Crystal	Symmetry	Theory	Heat of formation [eV atom⁻¹]
AuBaCd	P6₃/mmc, no. 194	r2SCAN	-0.6